- cubic Sc2CSe [Fd-3m, No. 227], (100) facet: r²SCAN (remark: on (100), with the saddle 0.31 eV below the gas) r2SCAN NH3(g) dissociative chemisorption barrier 0.00 eV
- monoclinic Sc2Zr3S9 [C2/m, No. 12]: r²SCAN K_0 43 GPa
- Pr3Sm2Ge3 [I4cm]: r²SCAN E_form -0.79 eV atom⁻¹
- K9Al3H4F14 [P21/c]: r²SCAN K_0 39 GPa
- orthorhombic LiFeO2 (lithium iron(III) oxide) [Pnma, No. 62], (301) facet: r²SCAN γ_surf 1.18 J m⁻²
- trigonal Ca3LaH9 [P3m1, No. 156]: r²SCAN net magnetic moment μ 0.00 μB per atom
- trigonal Ba24Ir(BO3)8P7 [P3m1, No. 156]: r²SCAN net magnetic moment μ 0.00 μB per atom
- W2Fe3Si [P63/mmc], interstitial C: r²SCAN C–host binding energy for a single guest atom -2.39 eV, volume change on inserting one C atom 11.3 Å³, net spin moment change of the simulation cell after inserting one carbon atom 0.26 Bohr magnetons
- Be4TeSe3 [Pmn21]: a search for surface states (r²SCAN) (remark: may differ on a face or cut of like energy) calculated total extent of surface states into the band gap 0.27 eV, calculated band gap narrowing due to occupied surface states 0.00 eV, calculated in-gap extent of unoccupied surface states below the bulk CBM 0.27 eV
- PdP4F12 [I-43m]: HSE calculated band gap 5.99 eV
- orthorhombic MgTe2O5 [Pbcn, No. 60]: r²SCAN mass density 5.11 g/cm3, energy relative to competing phases 10 meV/atom, cohesive energy of the solid 4.16 eV atom⁻¹
- fcc palladium, spin-unpolarized: r²SCAN mass density 11.84 g/cm3, cohesive energy of the solid 4.09 eV atom⁻¹, density of states at the Fermi level 2.314 per eV per atom; vs measured: Pd (cubic, Fm-3m): density 12 g/cm³ (293 K); Pd (fcc, Fm-3m): cohesive energy 3.91 eV per atom (sublimation energy)
- orthorhombic InAl2As3 [Cmc2_1, No. 36]: r²SCAN+rVV10 calculated band gap 1.78 eV
- orthorhombic SiS2 (silicon disulfide) [Fdd2, No. 43]: r²SCAN+rVV10, without spin-orbit coupling, over all directions conduction-band effective mass 0.75 m_0
- orthorhombic Cu2In3Sn [Fmm2, No. 42], slab: large: r²SCAN ΔE_H* (r2SCAN) 0.11 eV
- Li2Al2W3TeO16 [P2], neutral O vacancy, O-rich: r²SCAN defect formation energy 2.10 eV
- triclinic Sc4Ti3O12 [P-1, No. 2]: HSE volume 10.7 Å^3/atom
- Hg3ZnSe4 [I-42m]: the study of doping limits (r²SCAN+rVV10, against HSE06's band edges) E_CBM − E_pin for n-type doping -0.74 eV, p-type doping limit above the VBM -0.13 eV
- LaCo2Al3 [Cmcm], (100) surface: r²SCAN γ_surf 1.48 J m⁻²
- Ca7Y8Mn8GeNb8O48 [P1]: HSE calculated band-gap energy (incl. SOC) 3.15 eV
- monoclinic KHf2S4 [P2_1/m, No. 11], (12-2) facet: GGA-PBEsol γ_surf 0.43 J m⁻²
- tetragonal Y5Ta2N5 [I4/mmm, No. 139]: r²SCAN mass density 7.83 g/cm3, energy relative to competing phases 55 meV/atom, cohesive energy of the solid 6.62 eV atom⁻¹, density of states at the Fermi level 0.43 per eV per atom
- trigonal B4As3S4 [P-3, No. 147], (0001) facet: r²SCAN+rVV10 ionization potential 5.53 eV
- rhombohedral LuTiN2 [R-3m, No. 166]: r²SCAN E_form -1.93 eV atom⁻¹